DFT results

GaAl3N3As (Cm, monoclinic) (P = 8 GPa) was studied in SevenNet-0 (machine-learned potential), where its mean atomic volume equals 13 A^3/atom.

AlSiP (R3m, rhombohedral) (ε_biax = +2.25% in the (11-20) plane) was studied in PET-MAD-S 1.6 (machine-learned potential), where its mean atomic volume equals 21 A^3/atom.